Relaxed structures from a DFT study of SiHI2 adsorbed on Ni-terminated δ-Ni2Si(100) (axes b < a < c) precovered with 5.7 CO per nm²

They can include metastable forms and reference structures, such as a clean host or a free molecule. Learned potentials proposed many of the starting structures, and made any amorphous part.

A slab (C6HI2Ni48O6Si25), relaxed in rev-vdW-DF2 with the first 32 atoms held:
88
Lattice="10.2355 0 0 -0.551 10.2207 0 0 0 22.5" pbc="T T F"
Ni 0.311 1.679 6
Ni 7.85 4.234 6
Ni 5.154 6.789 6
Ni 2.457 9.344 6
Ni 4.737 0.949 6.646
Ni 2.041 3.504 6.646
Ni 9.58 6.059 6.646
Ni 6.883 8.614 6.646
Si 9.008 0.055 6.872
Si 6.311 2.61 6.872
Si 3.615 5.165 6.872
Si 0.918 7.72 6.872
Si 2.542 1.332 7.232
Si -0.155 3.887 7.232
Si 7.384 6.443 7.232
Si 4.687 8.998 7.232
Ni 8.507 2.226 7.459
Ni 5.81 4.782 7.459
Ni 3.114 7.337 7.459
Ni 0.417 9.892 7.459
Ni 6.777 0.401 8.104
Ni 4.081 2.956 8.104
Ni 1.384 5.511 8.104
Ni 8.923 8.067 8.104
Ni 0.762 2.154 8.508
Ni 8.3 4.709 8.508
Ni 5.604 7.264 8.508
Ni 2.907 9.819 8.508
Ni 9.268 0.329 9.154
Ni 6.571 2.884 9.154
Ni 3.874 5.439 9.154
Ni 1.178 7.994 9.154
Si 5.007 1.234 9.287
Si 2.307 3.792 9.309
Si 9.849 6.343 9.309
Si 7.157 8.896 9.309
Si 8.75 2.483 9.737
Si 6.054 5.038 9.737
Si 3.361 7.597 9.729
Si 0.664 10.153 9.729
Ni 2.792 1.603 9.877
Ni 0.089 4.159 9.894
Ni 7.642 6.701 9.894
Ni 4.945 9.262 9.877
Ni 7.26 0.893 10.667
Ni 4.546 3.464 10.667
Ni 1.872 6.013 10.668
Ni 9.398 8.581 10.668
Ni 0.238 1.587 11.084
Ni 7.747 4.124 11.107
Ni 5.067 6.711 11.083
Ni 2.401 9.284 11.071
Ni 4.675 0.884 11.474
Ni 1.969 3.441 11.517
Ni 9.5 5.975 11.536
Ni 6.824 8.54 11.517
Si 2.47 1.258 12.132
Si 10.004 3.752 12.134
Si 7.252 6.359 12.134
Si 0.852 7.65 12.069
Si 4.617 8.923 12.132
Si 6.206 2.498 12.15
Si 3.485 5.047 12.165
Si 8.346 10.14 12.166
Ni 8.456 2.138 12.631
Ni 5.725 4.726 12.631
Ni 3.066 7.285 12.605
Ni 0.369 9.841 12.605
Ni 6.63 0.278 12.983
Ni 3.964 2.803 12.983
Ni 1.178 5.404 13.021
Ni 8.826 7.855 13.021
Si 9.423 5.895 14.043
C 3.329 7.63 14.325
C 0.712 10.102 14.326
C 8.707 2.185 14.385
C 5.762 4.97 14.385
H 8.456 4.873 14.518
C 6.355 0.117 14.724
C 3.812 2.521 14.724
O 1.522 0.064 15.432
O 3.516 7.885 15.431
O 8.876 2.154 15.523
O 5.726 5.129 15.525
I 1.213 5.081 15.57
I 8.492 7.873 15.568
O 6.159 0.041 15.855
O 3.74 2.323 15.854

A slab (C6HI2Ni48O6Si25), relaxed in rev-vdW-DF2 with the first 32 atoms held:
88
Lattice="10.2355 0 0 -0.551 10.2207 0 0 0 22.5" pbc="T T F"
Ni 0.311 1.679 6
Ni 7.85 4.234 6
Ni 5.154 6.789 6
Ni 2.457 9.344 6
Ni 4.737 0.949 6.646
Ni 2.041 3.504 6.646
Ni 9.58 6.059 6.646
Ni 6.883 8.614 6.646
Si 9.008 0.055 6.872
Si 6.311 2.61 6.872
Si 3.615 5.165 6.872
Si 0.918 7.72 6.872
Si 2.542 1.332 7.232
Si -0.155 3.887 7.232
Si 7.384 6.443 7.232
Si 4.687 8.998 7.232
Ni 8.507 2.226 7.459
Ni 5.81 4.782 7.459
Ni 3.114 7.337 7.459
Ni 0.417 9.892 7.459
Ni 6.777 0.401 8.104
Ni 4.081 2.956 8.104
Ni 1.384 5.511 8.104
Ni 8.923 8.067 8.104
Ni 0.762 2.154 8.508
Ni 8.3 4.709 8.508
Ni 5.604 7.264 8.508
Ni 2.907 9.819 8.508
Ni 9.268 0.329 9.154
Ni 6.571 2.884 9.154
Ni 3.874 5.439 9.154
Ni 1.178 7.994 9.154
Si 5.002 1.226 9.3
Si 2.301 3.786 9.298
Si 9.847 6.336 9.294
Si 7.148 8.895 9.303
Si 6.054 5.05 9.736
Si 3.352 7.587 9.736
Si 0.669 10.149 9.738
Si 8.743 2.472 9.774
Ni 2.793 1.598 9.895
Ni 0.084 4.141 9.907
Ni 7.637 6.712 9.89
Ni 4.925 9.247 9.877
Ni 7.203 0.843 10.587
Ni 4.544 3.462 10.639
Ni 1.855 6.003 10.644
Ni 9.398 8.573 10.653
Ni 0.27 1.583 11.119
Ni 7.77 4.203 11.094
Ni 5.104 6.75 11.058
Ni 2.42 9.279 11.067
Ni 4.691 0.888 11.512
Ni 1.967 3.446 11.498
Ni 9.524 5.995 11.491
Ni 6.829 8.578 11.517
Si 6.203 2.535 12.083
Si 3.506 5.062 12.115
Si 0.831 7.611 12.106
Si 2.485 1.272 12.163
Si 9.996 3.804 12.204
Si 7.324 6.399 12.154
Si 4.647 8.956 12.16
Si 8.386 10.167 12.156
Ni 8.422 2.158 12.405
Ni 5.749 4.775 12.588
Ni 3.093 7.297 12.577
Ni 0.416 9.826 12.614
Ni 6.724 0.354 13.02
Ni 3.973 2.858 12.971
Ni 1.269 5.404 12.972
Ni 8.833 7.95 12.982
C 5.871 5.152 14.314
C 3.311 7.367 14.332
C 0.935 9.768 14.308
Si 7.739 1.895 14.547
C 3.698 2.718 14.715
C 1.089 5.28 14.73
C 8.713 7.686 14.731
H 6.886 2.937 15.178
O 5.906 5.453 15.425
O 1.371 9.626 15.365
O 3.45 7.363 15.474
I 5.731 10.078 15.469
O 3.483 2.633 15.842
O 0.991 5.24 15.875
O 8.653 7.482 15.86
I 9.73 1.863 16.02

A slab (C6HI2Ni48O6Si25), relaxed in rev-vdW-DF2 with the first 32 atoms held:
88
Lattice="10.2355 0 0 -0.551 10.2207 0 0 0 22.5" pbc="T T F"
Ni 0.311 1.679 6
Ni 7.85 4.234 6
Ni 5.154 6.789 6
Ni 2.457 9.344 6
Ni 4.737 0.949 6.646
Ni 2.041 3.504 6.646
Ni 9.58 6.059 6.646
Ni 6.883 8.614 6.646
Si 9.008 0.055 6.872
Si 6.311 2.61 6.872
Si 3.615 5.165 6.872
Si 0.918 7.72 6.872
Si 2.542 1.332 7.232
Si -0.155 3.887 7.232
Si 7.384 6.443 7.232
Si 4.687 8.998 7.232
Ni 8.507 2.226 7.459
Ni 5.81 4.782 7.459
Ni 3.114 7.337 7.459
Ni 0.417 9.892 7.459
Ni 6.777 0.401 8.104
Ni 4.081 2.956 8.104
Ni 1.384 5.511 8.104
Ni 8.923 8.067 8.104
Ni 0.762 2.154 8.508
Ni 8.3 4.709 8.508
Ni 5.604 7.264 8.508
Ni 2.907 9.819 8.508
Ni 9.268 0.329 9.154
Ni 6.571 2.884 9.154
Ni 3.874 5.439 9.154
Ni 1.178 7.994 9.154
Si 5.002 1.226 9.3
Si 2.301 3.786 9.297
Si 9.847 6.336 9.294
Si 7.148 8.896 9.304
Si 6.054 5.05 9.736
Si 3.352 7.587 9.736
Si 0.67 10.15 9.739
Si 8.743 2.472 9.774
Ni 2.793 1.598 9.895
Ni 0.084 4.141 9.907
Ni 7.637 6.713 9.89
Ni 4.925 9.248 9.878
Ni 7.203 0.844 10.587
Ni 4.544 3.463 10.639
Ni 1.855 6.004 10.644
Ni 9.398 8.574 10.653
Ni 0.27 1.583 11.118
Ni 7.771 4.204 11.093
Ni 5.104 6.751 11.058
Ni 2.421 9.279 11.066
Ni 4.691 0.889 11.513
Ni 1.967 3.448 11.497
Ni 9.525 5.997 11.492
Ni 6.83 8.579 11.518
Si 6.204 2.536 12.083
Si 3.507 5.063 12.114
Si 0.831 7.612 12.107
Si 2.485 1.274 12.162
Si 9.995 3.805 12.203
Si 7.325 6.4 12.155
Si 4.647 8.957 12.161
Si 8.386 10.167 12.156
Ni 8.423 2.159 12.406
Ni 5.751 4.776 12.587
Ni 3.093 7.297 12.577
Ni 0.418 9.827 12.613
Ni 6.724 0.355 13.02
Ni 3.973 2.86 12.971
Ni 1.269 5.404 12.972
Ni 8.834 7.953 12.982
C 5.879 5.156 14.312
C 3.308 7.361 14.333
C 0.949 9.779 14.304
Si 7.74 1.894 14.547
C 3.695 2.735 14.716
C 1.077 5.279 14.729
C 8.718 7.702 14.733
H 6.89 2.939 15.179
O 5.919 5.459 15.422
O 1.395 9.645 15.357
O 3.446 7.351 15.475
I 5.719 10.082 15.467
O 3.478 2.664 15.843
O 0.965 5.238 15.872
O 8.661 7.515 15.866
I 9.728 1.849 16.023

A slab (C6HI2Ni48O6Si25), relaxed in rev-vdW-DF2 with the first 32 atoms held:
88
Lattice="10.2355 0 0 -0.551 10.2207 0 0 0 22.5" pbc="T T F"
Ni 0.311 1.679 6
Ni 7.85 4.234 6
Ni 5.154 6.789 6
Ni 2.457 9.344 6
Ni 4.737 0.949 6.646
Ni 2.041 3.504 6.646
Ni 9.58 6.059 6.646
Ni 6.883 8.614 6.646
Si 9.008 0.055 6.872
Si 6.311 2.61 6.872
Si 3.615 5.165 6.872
Si 0.918 7.72 6.872
Si 2.542 1.332 7.232
Si -0.155 3.887 7.232
Si 7.384 6.443 7.232
Si 4.687 8.998 7.232
Ni 8.507 2.226 7.459
Ni 5.81 4.782 7.459
Ni 3.114 7.337 7.459
Ni 0.417 9.892 7.459
Ni 6.777 0.401 8.104
Ni 4.081 2.956 8.104
Ni 1.384 5.511 8.104
Ni 8.923 8.067 8.104
Ni 0.762 2.154 8.508
Ni 8.3 4.709 8.508
Ni 5.604 7.264 8.508
Ni 2.907 9.819 8.508
Ni 9.268 0.329 9.154
Ni 6.571 2.884 9.154
Ni 3.874 5.439 9.154
Ni 1.178 7.994 9.154
Si 5.012 1.233 9.322
Si 2.307 3.785 9.279
Si 9.848 6.349 9.322
Si 7.147 8.893 9.276
Si 8.755 2.494 9.728
Si 6.053 5.037 9.738
Si 3.356 7.593 9.739
Si 0.671 10.153 9.727
Ni 2.8 1.593 9.886
Ni 0.091 4.16 9.886
Ni 7.633 6.704 9.882
Ni 4.934 9.261 9.882
Ni 7.239 0.934 10.663
Ni 4.568 3.434 10.657
Ni 1.835 6.024 10.657
Ni 9.432 8.555 10.664
Ni 0.234 1.595 11.116
Ni 7.766 4.155 11.09
Ni 5.069 6.697 11.091
Ni 2.383 9.255 11.091
Ni 4.684 0.856 11.533
Ni 1.97 3.431 11.466
Ni 9.488 6.002 11.533
Ni 6.803 8.531 11.468
Si 8.384 10.198 11.999
Si 2.462 1.249 12.136
Si 10.002 3.806 12.136
Si 3.504 5.048 12.082
Si 7.283 6.355 12.146
Si 4.605 8.895 12.146
Si 6.197 2.471 12.18
Si 0.785 7.597 12.184
Ni 5.741 4.709 12.608
Ni 3.048 7.264 12.607
Ni 8.447 2.195 12.658
Ni 0.389 9.828 12.66
Ni 6.728 0.196 13.015
Ni 3.926 2.834 12.972
Ni 1.269 5.354 12.973
Ni 8.719 8.007 13.015
C 8.522 2.701 14.354
C 5.767 4.854 14.373
C 3.226 7.286 14.369
Si 7.844 9.633 14.408
C 0.893 9.91 14.357
C 3.598 2.632 14.698
C 1.086 5.041 14.704
H 9.191 0.246 15.345
O 8.517 3.08 15.442
O 1.275 9.901 15.444
O 5.737 4.911 15.522
O 3.319 7.242 15.515
I 8.452 7.289 15.469
I 5.471 10.143 15.47
O 3.336 2.513 15.812
O 0.984 4.81 15.826

A slab (C6Ni48O6Si24), relaxed in rev-vdW-DF2 with the first 32 atoms held:
84
Lattice="10.2355 0 0 -0.551 10.2207 0 0 0 22.5" pbc="T T F"
Ni 0.311 1.679 6
Ni 7.85 4.234 6
Ni 5.154 6.789 6
Ni 2.457 9.344 6
Ni 4.737 0.949 6.646
Ni 2.041 3.504 6.646
Ni 9.58 6.059 6.646
Ni 6.883 8.614 6.646
Si 9.008 0.055 6.872
Si 6.311 2.61 6.872
Si 3.615 5.165 6.872
Si 0.918 7.72 6.872
Si 2.542 1.332 7.232
Si -0.155 3.887 7.232
Si 7.384 6.443 7.232
Si 4.687 8.998 7.232
Ni 8.507 2.226 7.459
Ni 5.81 4.782 7.459
Ni 3.114 7.337 7.459
Ni 0.417 9.892 7.459
Ni 6.777 0.401 8.104
Ni 4.081 2.956 8.104
Ni 1.384 5.511 8.104
Ni 8.923 8.067 8.104
Ni 0.762 2.154 8.508
Ni 8.3 4.709 8.508
Ni 5.604 7.264 8.508
Ni 2.907 9.819 8.508
Ni 9.268 0.329 9.154
Ni 6.571 2.884 9.154
Ni 3.874 5.439 9.154
Ni 1.178 7.994 9.154
Si 5.007 1.234 9.307
Si 2.301 3.793 9.321
Si 9.845 6.34 9.349
Si 7.158 8.89 9.322
Si 8.746 2.48 9.745
Si 6.051 5.033 9.746
Si 3.371 7.607 9.732
Si 0.674 10.162 9.732
Ni 2.792 1.603 9.897
Ni 0.081 4.145 9.915
Ni 7.628 6.692 9.915
Ni 4.944 9.262 9.898
Ni 1.874 6.042 10.586
Ni 9.427 8.583 10.586
Ni 7.249 0.89 10.663
Ni 4.545 3.453 10.663
Ni 0.229 1.587 11.091
Ni 7.769 4.144 11.079
Ni 5.07 6.699 11.091
Ni 2.372 9.252 11.104
Ni 4.658 0.866 11.499
Ni 1.959 3.418 11.522
Ni 6.801 8.529 11.523
Ni 9.491 5.967 11.562
Si 3.493 5.047 12.132
Si 0.8 7.593 12.146
Si 8.347 10.146 12.132
Si 2.449 1.24 12.165
Si 6.188 2.478 12.151
Si 10.009 3.81 12.21
Si 7.309 6.368 12.211
Si 4.6 8.901 12.165
Ni 8.442 2.159 12.598
Ni 5.75 4.709 12.598
Ni 3.052 7.268 12.627
Ni 0.354 9.823 12.627
Ni 1.284 5.401 12.875
Ni 8.818 7.96 12.875
Ni 6.648 0.255 12.987
Ni 3.94 2.82 12.986
C 8.644 2.323 14.348
C 5.948 4.873 14.348
C 3.157 7.329 14.39
C 0.444 9.891 14.391
C 6.357 0.059 14.722
C 3.755 2.515 14.721
O 8.77 2.416 15.488
O 6.078 4.959 15.488
O 3.234 7.358 15.538
O 0.505 9.93 15.54
O 3.613 2.286 15.839
O 5.594 10.127 15.843
